DFT results

Crystal & Space group & Case & Functional & Remark & Result \\
\hline
amorphous SiO2 with 4.1 OH per nm² & - & band of the bend of OH bonded to Si (mixed with the Si-O stretch of OH bonded to Si; 3 modes per cell) at the reacting site after the step O-H* + O-HfCl3* → (O)2HfCl2* + HCl (earlier: HfCl4 binds at O-H and loses Cl as HCl), 1.5 nm² cell & r2SCAN+rVV10 & such values missed their lab check in r2SCAN+rVV10; one small patch, and a learned potential made the glass; the product may have lower forms; less sure, as it couples to atoms that were held & position of the band's lowest-lying mode in the harmonic approximation 856 cm-1; harmonic wave number of the uppermost mode in the band 898 cm-1; harmonic vibrational frequency for an electric field normal to the surface 867 cm-1; harmonic wavenumber for an electric field parallel to the surface 883 cm-1 \\
an isolated pair of neutral H and Bi atoms & - & lowest electronic state found, relative to the separate atoms & scalar-relativistic ωB97M-V & not checked against measurements & interatomic potential energy U(r) at r = 0.07 Å 8885.8 eV; interatomic potential energy U(r) at r = 0.1 Å 5054.5 eV; interatomic potential energy U(r) at r = 0.125 Å 3444.4 eV; interatomic potential energy U(r) at r = 0.15 Å 2452.3 eV; interatomic potential energy U(r) at r = 0.2 Å 1369.6 eV; interatomic potential energy U(r) at r = 0.25 Å 851.3 eV \\
amorphous phase of In-Ga-Zn-O with 1:2:1 cation stoichiometry & - & Zn atom (bonded to 4 O; 3.97 Å from the defect) at interstitial H (charge -1; as H on metal; nearest metals Zn at 1.7 Å, In at 2.0 Å, In at 2.6 Å, Zn at 3.0 Å and Ga at 3.1 Å) & r2SCAN meta-GGA & not checked against measurements; a learned potential made the glass; usually not the lowest form at this charge; without the cell's charged background, about 0.2 eV higher per unit of positive charge; with the core hole its sign may differ & ΔEB(Zn 1s, initial state) with respect to the pristine-film Zn average -0.05 eV; Zn 1s BE shift (initial state only, same atom, defective minus pristine) -0.06 eV \\
reaction Al(CH3CH(CH2)CH3)2(EtCp)* → Al(CH3CH(CH2)CH3)(EtCp)* + CH3CH(CH2)CH3* on Al/Ir-terminated IrAl(110) & - & - & RPBE//rev-vdW-DF2 & this method puts whole depositions too far uphill & ΔE of reaction with adsorbates at infinite separation -0.74 eV \\
surface reaction RuO(C₆H₆)_ads → Ru(C₆H₆)_ads + O_ads on single-crystal Ru(101̄1) & - & - & non-spin-polarized r2SCAN+rVV10//rev-vdW-DF2 & the same calculation in rev-vdW-DF2 missed its lab check; these minima needn't be the lowest & ΔE‡_fwd relative to the local minimum adjoining the TS on the reactant side 0.378 eV; reverse activation energy relative to the adjacent product-side local minimum 0.185 eV \\
wurtzite AlN & P63mc & B on Al's site next to O on N's site, charge +1, atom: O with 3 Al at 1.83 to 1.84 Å, part of the defect & HSE06 ΔSCF on r2SCAN geometries & such values missed their lab check & O 1s core-level binding energy shift relative to substitutional O on the N site in charge state +1 -1.23 eV \\
gaseous GeMe3(SiCl3) & - & name: trimethyl(trichlorosilyl)germane & binary-encounter-Bethe (BEB) theory on Hartree-Fock orbitals with an ωB97M-V threshold & not checked against measurements & electron collisional ionisation rate coefficient in a Maxwellian plasma with kT_e = 2 eV 4.1e-16 m³/s; electron collisional ionisation rate coefficient in a Maxwellian plasma with kT_e = 3 eV 3.8e-15 m³/s; electron collisional ionisation rate coefficient in a Maxwellian plasma with kT_e = 5 eV 2.8e-14 m³/s; electron collisional ionisation rate coefficient in a Maxwellian plasma with kT_e = 10 eV 1.6e-13 m³/s \\
gas-phase reaction Ru(cyclo[CHCHCHCHN])(EtCp) + Si(NH2)4 → Ru(NHSi(NH2)3)(EtCp) + cyclo[CHCHCHCHNH] & - & second reactant: a molecular model of an amino group; surface modeled: silicon nitride & transition-state theory with Eckart tunneling on ωB97M-V//ωB97X-D3(BJ) & not checked against measurements; another of the model's groups binds in the highest saddle, which may lie too low & base-10 logarithm of the limiting high-pressure rate constant k∞ in cm³ molecule⁻¹ s⁻¹ at 100 °C -29.0; base-10 logarithm of the limiting high-pressure rate constant k∞ in cm³ molecule⁻¹ s⁻¹ at 200 °C -26.2; base-10 logarithm of the limiting high-pressure rate constant k∞ in cm³ molecule⁻¹ s⁻¹ at 300 °C -24.3; base-10 logarithm of the limiting high-pressure rate constant k∞ in cm³ molecule⁻¹ s⁻¹ at 400 °C -23.0 \\
gas-phase dissociative electron attachment e⁻ + MoCp2Br2 → MoCpBr2 + Cp⁻ & - & - & ωB97M-V//ωB97X-D3(BJ) & not checked against measurements & Eth (thermochemical, 0 K) 0.89 eV \\
monoclinic ZrO₂ & - & Si_Zr–Hᵢ pair, charge +1, atom: O with 1 H at 0.99 Å, 3 Zr at 2.19 to 2.32 Å and 1 O at 2.68 Å, 1.0 Å from the defect & r2SCAN ΔSCF & such values missed their lab check & O 1s core-level shift relative to the same site in the perfect crystal 1.44 eV; O 1s XPS chemical shift vs. the mean of all oxygen sites in the defect-free crystal 1.67 eV; initial-state term of ΔEB(O 1s) (defective minus perfect crystal, same site) 0.78 eV; screening contribution to the O 1s binding-energy shift with respect to the corresponding site in the pristine crystal 0.66 eV \\
wurtzite GaN & P63mc & Ru on Ga's site, net spin 0 μB at charge +1 and 1 μB at charge 0 & HSE06 hybrid DFT & such energies were too low in their lab check & photon energy of vertical emission on electron capture at charge +1, if radiative 0.14 eV; vertical excitation energy from the defect level to the CBM, initial charge state 0 1.45 eV; Eem for hole capture at q = 0 (vertical, if radiative) 1.76 eV; vertical photoionisation energy for hole release from charge state +1 3.07 eV \\
Ga,Nb-codoped polar orthorhombic ZrO₂ (Pca2₁) with 6.25% Ga and 6.25% Nb on the cation sites & - & no applied stress, Zr₂₈Ga₂Nb₂O₆₄ quasirandom supercell (one configuration), homogeneous reversal via polar-spacer layer interchange & DFT (PBEsol) & the same calculation in r2SCAN+rVV10 missed its lab check; another path to the same state is lower; real films switch at far lower fields & forward-switching intrinsic Ec, from the steepest gradient of the energy–polarization path 11.6 MV/cm; homogeneous-switching coercive field from the path's steepest slope, backward 10.2 MV/cm \\
Cl⁻ + GeClI₂⁺ ion-pair channel of gas-phase GeCl₂I₂ under electron impact & - & - & CCSD(T)//ωB97X-D3(BJ) & not checked against measurements & Eth (thermochemical, 0 K) 7.87 eV \\
NiSi & No. 62 & Sᵢ, S on the Ni site with the host atom pushed off it, p(S₂) = 1 bar, assuming no compound formation & PBEsol on rescaled r2SCAN geometries & not checked against measurements & common logarithm of the equilibrium S-to-host atom ratio in solid solution at 100 °C -39.0; common logarithm of the equilibrium S-to-host atom ratio in solid solution at 400 °C -23.9; common logarithm of the equilibrium S-to-host atom ratio in solid solution at 800 °C -16.8 \\
Ta₂O₅ glass & - & one He atom, at one cell's limiting aperture, a ring window of 7 Ta and 7 O atoms, centered 1.73 Å from the closest atom of the undeformed glass, nearest contact He–O 2.09 Å & r2SCAN+rVV10 & not checked against measurements; a learned potential made the glass & Ea for permeation (highest transition state on the easiest route through the glass vs. the free gas) 0.81 eV; diffusion activation energy ED (maximum along the most favourable pathway through the glass, measured from the most stable site) 0.83 eV; ZPE correction to the permeation barrier 0.06 eV \\
amorphous HfO2 with 6.7 OH per nm² & - & reaction CF3C2H4SH → C3H4F3S* + H* (by S-H scission), 1.19 nm² cell & ωB97M-V//r2SCAN+rVV10 & not checked against measurements; one patch of a glass that a learned potential made; the product is barely a minimum & E(adsorbed products) − E(separated reactants) -0.96 eV \\
Ag & No. 225 & hop of a single Ni impurity into an adjacent Ag vacancy, jump distance 2.9 Å, fractional displacement (0, 0.5, 0.5) & r2SCAN + a wind-force scattering model & this method missed its lab check; rough, as its electronic state may switch along the path; not relaxed in its magnetic state & electromigration wind-force coefficient K, Z*_wind × ρ, with j parallel to the jump vector (negative = force in the direction of electron flow) -91 μΩ-cm \\
the reaction SiH3Cl* → SiH3* + Cl* on Si-terminated PtSi(011) (axes b < a < c) & - & - & rev-vdW-DF2 & not checked against measurements & ΔE of reaction with adsorbates at infinite separation -1.37 eV \\
Si & No. 227 & ordered alloy formed by replacing 1 out of every 8 Si atoms with B, neutral Si₇B supercell, space group P4̄3m, uniaxial tension along [111], all other stress components relaxed & RPBE & not checked against measurements; earlier instabilities weren't tested & tensile σ_ideal (first true-stress peak) 20.6 GPa; engineering tensile strain at peak stress 17.5 %; ideal tensile strength change (σ_alloy − σ_host)/σ_host 11.9 % \\
monoclinic (P21/c) Hf0.5Zr0.5O2 with Ca on 3.12% of the cation sites and compensating vacancies on 1.56% of the O sites & - & clamped to the polar phase's (001) plane at +2% biaxial strain, in its own lowest orientation, one quasi-random Zr16Hf15CaO63 cell & r2SCAN meta-GGA & not checked against measurements & calculated electronic band gap (counting any defect levels) 4.27 eV \\
Gd–Si co-doped polar o-phase Hf₀.₅Zr₀.₅O₂ (Pca2_1) with Gd on 12.5% and Si on 6.25% of cation sites, compensated by vacancies on 3.12% of O sites & - & cell relaxed to zero stress, single Hf₁₃Zr₁₃Gd₄Si₂O₆₂ SQS, all units switched together through Pbcm, oxygen penetrating the cation planes & DFT-LDA & not checked against measurements; a more distorted form of the stress-free polar phase is lower & switching barrier Eb 169.8 meV per formula unit; ΔE(reversed − initial), same dopant site occupancy 37.9 meV per formula unit; ferroelectric polarization Ps along c, half of the total reversal 2P_s 71.9 μC/cm2 \\
bond scission in Mo(NH₃)(CO)* to give Mo(NH₃)* and CO* on a β-Mo₂N(001) slab terminated by Mo and N atoms & - & - & r2SCAN+rVV10//rev-vdW-DF2 & this method puts whole depositions too far uphill & ΔE of reaction with adsorbates at infinite separation 0.31 eV \\
gaseous H2S2 & - & name: disulfane & ωB97M-V without VV10//ωB97X-D3(BJ) & - & dipole moment 1.10 D \\
rutile (TiO₂) & - & V_Ti, charge 0, spin 1, about C1 symmetry, nucleus: O with 1 O at 1.21 Å, part of the defect and with the most spin & PBEsol on HSE06 geometries & the state is in doubt & a_iso(¹⁷O) -18.2 MHz; anisotropic part b of the ¹⁷O hyperfine interaction (A∥ = a_iso + 2b) 45.0 MHz; ¹⁷O NQCC -8.69 MHz; net spin within the atom's Voronoi cell 0.982 electrons \\
amorphous GaF3 & - & reaction GaCl* + 2 F* → Ga vacancy + GaF2Cl(g) at a top Ga atom (originally bonded to 5 F), 1.39 nm² cell & r2SCAN+rVV10 & not checked against measurements; one site of one small amorphous model & energy required for desorption of the etch product 3.04 eV \\
interstitial O in amorphous In-Ga-Zn oxide (In:Ga:Zn = 2:1:1) & - & at a site where it rests at charge 0 as a peroxide ion, with O bonded to In at 2.25 Å, In at 2.34 Å, and O bonded to In at 2.23 Å, In at 2.29 Å, In at 2.30 Å & HISS & a learned potential made the glass; not checked against measurements, and a related check on crystals missed; one site in one model & transition level (2-/0) below Ec 1.13 eV; transition level (2-/0) above Ev 1.91 eV \\
amorphous InGaZnO4 of low density (5.24 g/cm³) & - & O atom (bonded to 1 In, 1 Ga and 2 Zn at 1.92 to 2.11 Å), defect-free, quenched sample 4 & LAK on r2SCAN geometries & such values missed their lab check; a learned potential made the glass & nuclear quadrupole coupling constant C_Q of ¹⁷O 1.42 MHz \\
rutile TiO2 with 1 Al for Ti and 1 Ta for Ti in 8 formula units & - & lowest arrangement found, (110) film at +2% biaxial strain, space group P1 & r2SCAN+rVV10 & not checked against measurements; for one orientation of the dopants & deformation energy vs. the unstressed lattice 41.4 meV per formula unit; ½(σ11 + σ22) in the film plane (positive when tensile) 9.5 GPa \\
TiBr₄ + SiCl₃ → TiBr₃ + SiBrCl₃ (abstraction, gas phase) & - & - & ωB97X-D3(BJ) & - & reacting Ti-Br bond length in reactant 1 2.30 Å; MBO of the reacting Ti–Br bond in reactant 1 1.24; Ti Hirshfeld charge (first reactant) 0.30 e \\
aqueous-phase [CoF₃(H₂O)₂]− & - & trigonal bipyramidal, quartet & ωB97M-V/SMD//B3LYP-D4 with no outer waters & - & E(HOMO) -9.064 eV; LUMO eigenvalue (state may have diffuse character) 0.815 eV; ΔE_solv (continuum model) -332.1 kJ/mol; dipole moment about the center of mass 5.07 D \\
gaseous BH3(OH2)⁺ & - & doublet, cation of: aquatrihydridoboron & ωB97X-D3(BJ) & - & B Hirshfeld charge 0.23 e; lowest Hirshfeld charge on a terminal H atom bonded to the central B -0.01 e; max q_Hirshfeld(terminal H on central B) 0.11 e; Hirshfeld charge on the aqua ligand 0.56 e; Hirshfeld spin density on B 0.41; lowest spin population from Hirshfeld analysis for a terminal hydrogen attached to the boron centre 0.02 \\
adsorbed F₂ on θ-phase TaN(0001) with every next-layer N site taken by NH & - & coverage 1.12 per nm², reacted: split into 2 × F (on Ta), 1 F-F bond opened & rev-vdW-DF2 & not checked against measurements; an idealized termination & reaction energy for chemisorption from the gas, with reaction at the surface (negative = exothermic) -6.65 eV \\